Calculated properties

SnGe4S2Se3 (R3m) was studied in MACE-MPA-0 (machine-learned potential), where its ΔHf equals -0.2 eV per atom.
La2InGaO6 (C2/m) was studied in HSE06, where its ΔHf equals -2.7 eV per atom.
Within MS2, ScAl2In3N6 (P31m) is found to have a ΔHf of -0.7 eV per atom.
Within PBEsol, Sr4Ca4SiGe3 (I4mm) is found to have a ΔHf of -0.5 eV per atom.
Ti2Zr2Se7Te (Pm) was studied in LDA (remark: doubtful: it includes the strain energy of another functional's geometry), where its ΔHf equals -1.2 eV per atom.
Within r2SCAN, Pu4As3P (Pm-3m) is found to have a ΔHf of -1.5 eV per atom.
Within PBEsol, Ba3ZrRu2O9 (P63/mmc) is found to have a ΔHf of -2.4 eV per atom.
Within HSE06, ZnHfO3 (R3c) is found to have a ΔHf of -2.8 eV per atom.
Within r2SCAN, Au2Zn2In (P4/mbm) is found to have a ΔHf of -0.2 eV per atom.
Within mBEEF, Ta2Pd4Hg3 (C2/m) (remark: doubtful: it includes the strain energy of another functional's geometry) is found to have a ΔHf of -0.1 eV per atom.
Within OFR2, Na5HCl4 (C2/m) (remark: doubtful: it includes the strain energy of another functional's geometry) is found to have a ΔHf of -1.6 eV per atom.
Within HSE06, MgPb2Sn2S5 (R3m) is found to have a ΔHf of -0.6 eV per atom.
Within r²SCAN+SOC, Ta2AgAl3 (P63/mmc) (remark: doubtful: it includes the strain energy of another functional's geometry) is found to have a ΔHf of -0.3 eV per atom.
Within PBEsol, HfSn2SiO8 (Immm) is found to have a ΔHf of -2.4 eV per atom.
Ba2Au (Fd-3m) was studied in SevenNet-0 (machine-learned potential), where its ΔHf equals -0.6 eV per atom.
TaRhCu4 (F-43m) was studied in rev-vdW-DF2, where its ΔHf equals -0.1 eV per atom.